formula	space group	case	theory	remark	result
gaseous YCl2(OH2)	-	name: aquadichloroyttrium	ωB97M-V//ωB97X-D3(BJ)	not checked against measurements	adiabatic ionization potential 5.63 eV
monoclinic ZrO$_{2}$ (P21/c) alloyed with Ga and Nb at 3.12% and 3.12% of the metal sites, respectively	-	0 GPa, Zr$_{30}$GaNbO$_{64}$ quasirandom supercell, single configuration	HSE06 on r2SCAN+rVV10 geometries	not checked against measurements	computed band gap (counting any defect levels) 4.59 eV
monoclinic ZrO$_{2}$ (P21/c) alloyed with Ca and Nb at 3.12% and 6.25% of the metal sites, respectively	-	0 GPa, Zr$_{29}$Nb$_{2}$CaO$_{64}$ quasirandom supercell, single configuration	LDA	-	average clamped static dielectric constant 20.3; smallest principal value of ε$_{r}$^S (static) 16.3; intermediate principal value of the clamped static dielectric tensor 21.3; ε$_{max}$^S (static, largest principal value) 23.3
V$_{2}$GeC	No. 194	relaxed using the r2SCAN functional	HSE06 + Boltzmann transport with a constant relaxation time	the same calculation in r2SCAN missed its lab check on Hall coefficients for a constant mean free path; the mean Hall coefficient's sign depends on the scattering that is assumed	weak-field ordinary Hall coefficient at 295 K with the magnetic field along the a axis 0.110 ×10⁻¹⁰ m³/C; ordinary part of the weak-field Hall coefficient at 295 K for H//c (R$_{H}$ < 0 if electron-like) -0.629 ×10⁻¹⁰ m³/C; 295 K ordinary Hall coeff. (low field, avg. over directions, − for electrons, + for holes) -0.136 ×10⁻¹⁰ m³/C
the reaction CCHCHCHCO* → CCHCHCHC* + O* on Rh(111) precovered with 7.9 O per nm²	-	1.01 nm² cell	optB88-vdW//rev-vdW-DF2	the same calculation in rev-vdW-DF2 missed its lab check on clean surfaces' barriers; the barrier may be too high, as the path starts above the reactants' lowest state; the layer rearranges into a higher form than its reference, and a lower one may exist; the search may have missed a lower arrangement of the layer	ΔE$_{a}$,app (covered − clean), with gas-phase reference states 2.54 eV
the gas-phase dissociation SiCl2(PH3)⁺ → SiCl(PH3)⁺ + Cl	-	-	ωB97M-V//ωB97X-D3(BJ)	not checked against measurements	fragmentation energy at 0 K 2.77 eV
A-type lanthanum(III) oxide	-	substitutional iron on the lanthanum site, most stable geometry for each charge state	HSE06	the supercell may bias an open shell's anisotropy; not checked against measurements	strain derivative of the defect formation energy, dE_f/dε, for biaxial tension in the (001) plane, q = +1, E$_{F}$ at the VBM 142 meV/%; lowest slope of formation energy vs. tensile strain among defect orientations, uniaxial stress along [100], charge +1, Fermi level at the valence band maximum -9 meV/%; max. dE_f/dε over orientations (uniaxial stress ∥ [100], tensile ε > 0, q = +1, E$_{F}$ = E$_{VBM}$) 40 meV/%
a-Si$_{3}$N$_{4}$ with an areal density of 4.3 per nm² for NH$_{2}$ and 4.3 per nm² for NH	-	reaction N-H* + Ru(EtCp)(dmpd) → N-Ru(dmpd)* + EtCpH (Ru(EtCp)(dmpd) = (2,4-dimethylpentadienyl)(ethylcyclopentadienyl)ruthenium), 1.16 nm² surface unit cell, gas-phase pressure of 10 Pa	transition-state theory on rev-vdW-DF2//r2SCAN+rVV10	this method missed its lab check on sticking probabilities; crowded by its periodic images; its edge-sharing tetrahedra may be unusually reactive; one patch of a glass that a learned potential made; the slab has a lower form; with estimated vibrations	log k (base 10, k in s⁻¹) for the surface reaction from the adsorbed state at 250 °C -6.5
rearranged RhOI$_{2}$⁺ → RhOI + I⁺ (gas phase)	-	-	ωB97M-V//ωB97X-D3(BJ)	not checked against measurements; includes a large, rough spin-orbit shift; unsure, as CCSD(T) disagrees	fragmentation energy at 0 K 2.83 eV
Al–N(CH$_{3}$)$_{2}$ bond cleavage in Al(N(CH$_{3}$)$_{2}$)2Br* giving Al(N(CH$_{3}$)$_{2}$)Br* + N(CH$_{3}$)$_{2}$* on the Al termination of Al$_{3}$Ta(110)	-	-	RPBE//rev-vdW-DF2	this method puts whole depositions too far uphill	reaction energy E$_{rxn}$, non-interacting separate adsorbates 0.14 eV
bare RuAl(110)	-	surface Al atom (bonded to 6 Ru and 4 Al, and to Ru of the adsorbate; level with the adsorbate-free surface's top heavy atom; one of 2 alike) beside reacted Ru(EtCp)2 (split into C14H17Ru (on Al and Ru) and H (on Ru)), coverage 1.00 per nm²	RPBE ΔSCF on r2SCAN+rVV10 geometries	its lab check passed, but had no case like this; other products may be lower	binding energy offset of the aluminum 2p3/2 photoemission peak from the substrate's own peak 0.43 eV
zirconium(III) nitride	No. 225	substitutional manganese on the zirconium site, rich limits from the elemental reference phases or the onset of spontaneous vacancy formation, neglecting secondary compound phases	RPBE on r2SCAN geometries	not checked against measurements	heat of solution of bulk manganese at the Zr-rich limit 2.45 eV; heat of solution of bulk manganese at the N-rich limit 0.48 eV
gas-phase dissociative ionization e⁻ + SiMe2(CF3) → SiMe2⁺ + CF3 + 2 e⁻	-	-	CCSD(T)//ωB97X-D3(BJ)	not checked against measurements	0 K thermochemical threshold energy 10.53 eV
diamond cubic elemental silicon	-	single vacancy adjacent to a substitutional gallium impurity, charge -1, spin 1, about C3v symmetry, nucleus: Si with 4 Si at 2.35 to 2.37 Å, 2.37 Å from the atom with the most spin, mean of 6 alike	r2SCAN on HSE06 geometries	the isotropic part lacks core polarization	²⁹Si isotropic hyperfine coupling constant -9.38 MHz; ²⁹Si dipolar hyperfine coupling T (A∥ = a$_{iso}$ + 2T) -2.11 MHz
bixbyite indium sesquioxide	No. 206	oxygen vacancy adjacent to substitutional magnesium on the indium site, charge +2, spin 1/2, on the In site with 6 O at a mean 2.19 Å, about C1 symmetry, nucleus: In with 6 O at 2.15 to 2.26 Å, 2.26 Å from the atom with the most spin	PBEsol on HSE06 geometries	the isotropic part lacks core polarization	Fermi contact hyperfine parameter a of ¹¹⁵In -58.3 MHz; b(¹¹⁵In) (A∥ = a + 2b) -1.42 MHz
an adlayer of atomic F on Ni/Si-terminated NiSi(010) (axes b < a < c)	-	1.16 nm² cell	rev-vdW-DF2	not checked against measurements; at best metastable in rev-vdW-DF2; lies above a mixture of thinner and denser layers in rev-vdW-DF2	integral formation energy per adsorbate at 7.8 nm⁻², referred to gaseous F$_{2}$ -4.08 eV; integral formation energy per adsorbate at 8.7 nm⁻², referred to gaseous F$_{2}$ -3.96 eV
nickel	No. 225	interstitial nitrogen diffusion, ferromagnetic, highest transition state on the 3D diffusion path, N with 4 Ni neighbors	RPBE	-	ħω of N (softer of two modes perpendicular to the path, fixed host) 85 meV; higher N vibrational frequency ħω normal to the jump path in a rigid host lattice 85 meV
bcc elemental tantalum	-	substitutional indium impurity	RPBE	the same calculation in PBEsol missed its lab check	isotropic elastic dipole (positive for lattice expansion) 4.0 eV
amorphous InGaZnO4 of low density (5.53 g/cm³)	-	O atom (bonded to 2 Ga and 1 Zn; 3.40 Å from the defect) at an O vacancy holding one H (charge +1; as H on metal; the missing O was bonded to 3 In and 1 Zn; nearest metals In at 1.8 Å, In at 2.5 Å, In at 2.8 Å, In at 2.9 Å and Zn at 3.0 Å)	LAK on r2SCAN geometries	such values missed their lab check; a learned potential made the glass	¹⁷O quadrupolar coupling constant C_Q 4.52 MHz
gas-phase reaction Ir(EtCp)(chd) → Ir(cyclo[C(CH2)CHCHCHCH])(chd) + CH3	-	chd: 1,3-cyclohexadiene	ωB97M-V//PBE0-D3(BJ)	not checked against measurements	ΔH$_{rxn}$ at 298 K 343.7 kJ mol⁻¹
α-quartz SiO2	P3221	vacancy of Si, charge -1, spin 1/2, about C1 symmetry, nucleus: Si with 4 O at 1.61 to 1.64 Å, 3.68 Å from the atom with the most spin	DD-PBE0 on HSE06 geometries	this charge is never the stable one; the isotropic part lacks core polarization	²⁹Si isotropic hyperfine coupling constant 0.92 MHz; ²⁹Si dipolar hyperfine coupling T (A∥ = a$_{iso}$ + 2T) 0.20 MHz
wurtzite GaN with Mg on 12.5% of the cation sites and Ti on 12.5% of the cation sites	-	stress-free, one quasi-random Ga36Mg6Ti6N48 cell, single domain	LDA	the same calculation in r2SCAN+rVV10 missed its lab check	piezoelectric coefficient d$_{33}$ 5.6 pm/V; piezoelectric coefficient d$_{31}$ -2.5 pm/V; piezoelectric coefficient d$_{15}$ -3.2 pm/V; effective thin-film piezoelectric constant d33,f, clamped in plane, along c 3.81 pm/V
Ruddlesden-Popper Ca4Hf3O10	-	stress-free, space group P21/c, the ideal Ruddlesden-Popper cell's axes a ≤ b, single domain at 0 K and fixed strain	r2SCAN+rVV10 with PBEsol's Born charges and ε∞	not checked against measurements; the Ruddlesden-Popper cell can't hold tilts that may lower it	dielectric constant along b between fields of ±1 MV/cm 21.7; P(1 MV/cm) − P(0) along b 1.83 μC cm⁻²; W$_{st}$ (1 MV/cm, E ∥ b) 0.91 J/cm³
diamond-cubic Ge	Fd-3m	Pd on Ge's site, neutral	r²SCAN	rough, as its electronic state depends on the k-points; rough, as an atom is too loosely held to be harmonic; rough, as its distortion may be an artifact of one k-point	spring constant for stretching between palladium and the closest germanium atom 7.3 eV/Å²; bond-stretching force constant between palladium and its 2nd closest germanium atom 7.9 eV/Å²; k$_{stretch}$(Pd–Ge) for the 3rd–4th nearest Ge 6.2 eV/Å²